Computed values

HSE06 on r2SCAN geometries predicts that a Ga atom (neighbours O at 1.80, 1.82 and 1.86 Å; nearest metal Ga at 2.59 Å; 2.47 Å from the defect) at an O vacancy holding one H (charge 0; as H on metal; the missing O was bonded to 3 Ga; nearest metals Ga at 1.8 Å, Ga at 1.9 Å, Ga at 2.5 Å, Ga at 3.0 Å and Zn at 3.0 Å) in amorphous Ga-Zn-O with Ga:Zn = 5:1 (remark: not checked against measurements; a learned potential made the glass; this method's Ga and In couplings were 30 to 70% too small in two measured radicals; the isotropic part lacks core polarization; this form is never the stable one in HSE06) has an A_iso(⁶⁹Ga) of 396 MHz, a smallest-magnitude principal component of the ⁶⁹Ga HFC tensor of 344 MHz, an intermediate-magnitude principal value of the ⁶⁹Ga hyperfine tensor of 349 MHz and a principal ⁶⁹Ga hyperfine coupling constant of largest magnitude of 494 MHz. ωB97M-V/SMD//B3LYP-D4 predicts that the aqueous oxidation of the Si-Si bond of SiH2(OH)-SiH3 (a cluster model of silicon) by H2O2 with F⁻ (3 further explicit waters, etchant at 1 mol/L, its parts already together, multistep oxidation) (remark: this method missed its lab check; the change with temperature is unreliable) has a maximum Gibbs energy rise from the reactants or any minimum to a later transition state at 80 °C of 70.2 kJ/mol and a log10 of the pseudo-first-order Eyring rate constant per bond in s⁻¹ at 80 °C and 1 mol/L preassociated etchant of 2.5. HSE06 ΔSCF on r2SCAN geometries gives an O atom (of a hydroxyl; neighbours In at 2.24 Å (which has 5 O), In at 2.33 Å (6 O), In at 2.34 Å (6 O); H at 0.971 Å; 0.97 Å from the defect) at interstitial H (charge -1; as a hydroxyl; nearest metals In at 2.5 Å, In at 2.6 Å, In at 2.6 Å, In at 2.7 Å and In at 3.0 Å) in In2O3 with an amorphous structure (remark: a learned potential made the glass; it may ionize in a larger cell; metals trap two of the electrons, and in HSE06 such forms are almost never as stable as charge +1; includes a lasting rearrangement of the glass; without the cell's charged background, about 0.2 eV higher per unit of positive charge) an O 1s core-level binding energy shift relative to the O average in the defect-free film of 1.60 eV. LAK on r2SCAN geometries predicts that a Zn atom (bonded to 4 O at 1.97 to 2.02 Å) in amorphous In-Ga-Zn oxide (In:Ga:Zn = 5:1:6) (defect-free, quenched sample 6) (remark: such values missed their lab check; a learned potential made the glass) has a ⁶⁷Zn C_Q of 30.0 MHz. PBEsol at r2SCAN's lattice gives Ga-site In paired with Ga-site Si in hexagonal GaN (charge +1, C1 symmetry) an average Si–N bond length over 4 bonds to the defect Si of 1.783 angstrom. r2SCAN+rVV10//rev-vdW-DF2 gives dissociation of adsorbed Al(CH3)2ClF into Al(CH3)2F* and Cl* on Al-terminated ZrAl3(110) (D0₂₃ structure) (remark: the same calculation in rev-vdW-DF2 missed its lab check; the barrier may be too low, as DFT didn't follow the whole path) an activation energy (E_a) relative to the adsorbed reactant state of 0.56 eV. optB86b-vdW predicts that a bilayer of GaSe-type GaInTe2 (Te-Ga-In-Te from the bottom) on GaSe-type GaInTe2 (Te-In-Ga-Te from the bottom) in AbbA BaaB stacking (sites lettered from the bottom, anions in capitals) (remark: not checked against measurements) has an interlayer shear frequency ω_S in the rigid-layer model of 11.7 cm-1 and a LB mode frequency (rigid-layer approximation) of 21.3 cm-1. G0W0@ωB97X-D3(BJ)//ωB97X-D3(BJ) gives gaseous Mo(NtBu)2(OH)2 (name: bis(tert-butylimido)dihydroxomolybdenum) (remark: not checked against measurements) a negative of the energy of occupied level 19 relative to vacuum, counted from the highest, degenerate levels grouped of 22.8 eV, a negative of the energy of occupied level 20 relative to vacuum, counted from the highest, degenerate levels grouped of 26.7 eV and a negative of the energy of occupied level 21 relative to vacuum, counted from the highest, degenerate levels grouped of 29.7 eV.